First-principles data

According to HSE06, indium telluride chloride (InTeCl) [P2<sub>1</sub>/c, no. 14] has a theoretical electronic band gap of 2.61 eV.
According to DD-RSH-CAM with spin-orbit coupling, Rb2K2BeAs2 [R-3m] has a theoretical electronic band gap of 2.33 eV.
According to HSEsol, Br<sub>5</sub>CsSr<sub>2</sub> [I4/mcm, no. 140] has a theoretical electronic band gap of 5.66 eV.
According to HSE06, Zn3MoN4 [Pmn21] has a theoretical electronic band gap of 3.29 eV.
At the HSE06 level, Cl<sub>6</sub>CsPa [P-31c, no. 163] shows a theoretical electronic band gap of 4.26 eV.
At the HSE06 level, AgAuF<sub>6</sub> [P4<sub>2</sub>/mcm, no. 132] shows a theoretical electronic band gap of 1.54 eV.
At the HSE06 level, LiScTiO4 [Pmc21] shows a theoretical electronic band gap of 4.60 eV.
According to PBEsol, AsS<sub>4</sub>Tl<sub>5</sub> [Cmc2<sub>1</sub>, no. 36] has a theoretical electronic band gap of 0.58 eV.
At the r²SCANh level, BaO<sub>2</sub>Sr [P4/mmm, no. 123] shows a theoretical electronic band gap of 3.37 eV.
At the HSE06 level, Ag<sub>2</sub>AsRb [I4<sub>1</sub>/amd, no. 141] shows a theoretical electronic band gap of 0.94 eV.
At the LDA level, Cu<sub>2</sub>MgO<sub>4</sub> [P-1, no. 2] shows a theoretical electronic band gap of 0.26 eV.
According to HSE06, CaHSbSr [Cmcm, no. 63] has a theoretical electronic band gap of 1.41 eV.
According to HSE06, CrFO [I4/m, no. 87] has a theoretical electronic band gap of 3.66 eV.
At the DD-RSH-CAM with spin-orbit coupling level, H<sub>4</sub>K<sub>2</sub>Pt [I4/mmm, no. 139] shows a theoretical electronic band gap of 5.46 eV.
At the HSE06 level, NaInGe2O6 [C2/c] shows a theoretical electronic band gap of 4.37 eV.
According to r²SCAN+U, manganese dioxide (MnO<sub>2</sub>) [Cmcm, no. 63] has a theoretical electronic band gap of 1.77 eV. In experiments on MnO2 (β), the band gap is 0.26 eV (thermal gap from intrinsic conduction, intrinsic conductivity vs temperature).
At the HSE06 level, Br<sub>6</sub>Cs<sub>3</sub>Tl [R-3c, no. 167] shows a theoretical electronic band gap of 2.13 eV.
At the HSE06 level, Al<sub>2</sub>LaNa<sub>3</sub>P<sub>4</sub> [P2/c, no. 13] shows a theoretical electronic band gap of 1.99 eV.
According to r²SCAN+rVV10, CsKPt<sub>3</sub>Se<sub>4</sub> [C2/c, no. 15] has a theoretical electronic band gap of 1.42 eV.
According to HSE06, Pb6C24ClF11 [P1] has a theoretical electronic band gap of 0.00 eV.
At the HSE06 with spin-orbit coupling level, AsCdRb [P-6m2, no. 187] shows a theoretical electronic band gap of 0.27 eV.
At the r²SCAN+U+rVV10 level, CoB2O3F2 [R3] shows a theoretical electronic band gap of 4.22 eV.
At the r2SCAN level, NaEuPO4 [P1] shows a theoretical electronic band gap of 0.95 eV.
According to HSE06 with spin-orbit coupling, BaNiP<sub>2</sub> [Cmcm, no. 63] has a theoretical electronic band gap of 1.20 eV.
At the r2SCAN level, Fe<sub>7</sub>N<sub>2</sub>Ni [Amm2, no. 38] shows a theoretical electronic band gap of 0.00 eV.
According to HSE06, Br<sub>2</sub>F<sub>2</sub>Ta [Cmce, no. 64] has a theoretical electronic band gap of 1.74 eV.
According to r2SCAN, Li<sub>2</sub>MgS<sub>4</sub>Sn [P2<sub>1</sub>/c, no. 14] has a theoretical electronic band gap of 2.79 eV.
At the HSE06 level, ZrSnF6 [Fm-3m] shows a theoretical electronic band gap of 5.50 eV.
According to r2SCAN, Na2CuF6 [P42/mnm] has a theoretical electronic band gap of 0.41 eV.
According to r²SCAN+U, O<sub>8</sub>V<sub>7</sub> [P-1, no. 2] has a theoretical electronic band gap of 0.36 eV.
At the r2SCAN level, Ca<sub>5</sub>Sn<sub>3</sub>Sr [Imm2, no. 44] shows a theoretical electronic band gap of 0.83 eV.
According to r2SCAN, sodium triborate (NaB<sub>3</sub>O<sub>5</sub>) [Cc, no. 9] has a theoretical electronic band gap of 5.87 eV.